formula & symmetry & system & functional & result \\
\hline
Au$_2$AsP$_2$ & C2/m & electron transport & HSE06+SOC & Seebeck coefficient (1e+18 cm⁻³ doping, 600 K) -34 μV/K; Seebeck coefficient (1e+19 cm⁻³ doping, 600 K) -69 μV/K; Seebeck coefficient (1e+20 cm⁻³ doping, 600 K) -61 μV/K \\
orthorhombic germanium monosulfide & - & p-type transport & HSE06+SOC & Seebeck coefficient (1e+18 cm⁻³ doping, 600 K) 640 μV/K; Seebeck coefficient (1e+19 cm⁻³ doping, 600 K) 443 μV/K; Seebeck coefficient (1e+20 cm⁻³ doping, 600 K) 258 μV/K; Seebeck coefficient (1e+21 cm⁻³ doping, 600 K) 121 μV/K \\
Mg5SeS4 & I4/mmm & holes & HSE06+SOC & Seebeck coefficient (1e+18 cm⁻³ doping, 600 K) 702 μV/K; Seebeck coefficient (1e+19 cm⁻³ doping, 600 K) 504 μV/K; Seebeck coefficient (1e+20 cm⁻³ doping, 600 K) 311 μV/K; Seebeck coefficient (1e+21 cm⁻³ doping, 600 K) 145 μV/K \\
SiAsS$_3$ & C2/m & electron transport & HSE06+SOC & Seebeck coefficient (1e+18 cm⁻³ doping, 600 K) -660 μV/K; Seebeck coefficient (1e+19 cm⁻³ doping, 600 K) -463 μV/K; Seebeck coefficient (1e+20 cm⁻³ doping, 600 K) -271 μV/K; Seebeck coefficient (1e+21 cm⁻³ doping, 600 K) -115 μV/K \\
cubic antiperovskite Mg$_3$AsN & - & p-type transport & HSE06+SOC & Seebeck coefficient (1e+18 cm⁻³ doping, 600 K) 561 μV/K; Seebeck coefficient (1e+19 cm⁻³ doping, 600 K) 365 μV/K; Seebeck coefficient (1e+20 cm⁻³ doping, 600 K) 186 μV/K; Seebeck coefficient (1e+21 cm⁻³ doping, 600 K) 85 μV/K \\
ordered Mg$_{0.5}$Zn$_{0.5}$Te$_{0.5}$Se$_{0.5}$ & R3m & electron transport & HSE06+SOC & Seebeck coefficient (1e+18 cm⁻³ doping, 600 K) -354 μV/K; Seebeck coefficient (1e+19 cm⁻³ doping, 600 K) -171 μV/K; Seebeck coefficient (1e+20 cm⁻³ doping, 600 K) -74 μV/K \\
NaZn(CO3)(OH) & Pc & holes & HSE06+SOC & Seebeck coefficient (1e+18 cm⁻³ doping, 600 K) 796 μV/K; Seebeck coefficient (1e+19 cm⁻³ doping, 600 K) 598 μV/K; Seebeck coefficient (1e+20 cm⁻³ doping, 600 K) 400 μV/K; Seebeck coefficient (1e+21 cm⁻³ doping, 600 K) 206 μV/K \\
BaAsS$_3$ & P2$_1$/c & electron transport & HSE06+SOC & Seebeck coefficient (1e+18 cm⁻³ doping, 600 K) -744 μV/K; Seebeck coefficient (1e+19 cm⁻³ doping, 600 K) -546 μV/K; Seebeck coefficient (1e+20 cm⁻³ doping, 600 K) -347 μV/K; Seebeck coefficient (1e+21 cm⁻³ doping, 600 K) -148 μV/K \\
Nb$_2$O$_5$ (niobium pentoxide) & C2 & electron transport & HSE06+SOC & Seebeck coefficient (1e+18 cm⁻³ doping, 600 K) -681 μV/K; Seebeck coefficient (1e+19 cm⁻³ doping, 600 K) -483 μV/K; Seebeck coefficient (1e+20 cm⁻³ doping, 600 K) -289 μV/K; Seebeck coefficient (1e+21 cm⁻³ doping, 600 K) -127 μV/K \\
BaIn$_2$O$_4$ & P2$_1$/m & electron transport & r²SCAN+SOC & Seebeck coefficient (1e+18 cm⁻³ doping, 600 K) -446 μV/K; Seebeck coefficient (1e+19 cm⁻³ doping, 600 K) -253 μV/K; Seebeck coefficient (1e+20 cm⁻³ doping, 600 K) -93 μV/K \\
Mg2Cd2Te3Se & C2 & holes & HSE06+SOC & Seebeck coefficient (1e+18 cm⁻³ doping, 600 K) 609 μV/K; Seebeck coefficient (1e+19 cm⁻³ doping, 600 K) 413 μV/K; Seebeck coefficient (1e+20 cm⁻³ doping, 600 K) 228 μV/K; Seebeck coefficient (1e+21 cm⁻³ doping, 600 K) 86 μV/K \\
gallium antimonide-I & - & electron transport & HSE06+SOC & Seebeck coefficient (1e+18 cm⁻³ doping, 600 K) -430 μV/K; Seebeck coefficient (1e+19 cm⁻³ doping, 600 K) -279 μV/K; Seebeck coefficient (1e+20 cm⁻³ doping, 600 K) -141 μV/K \\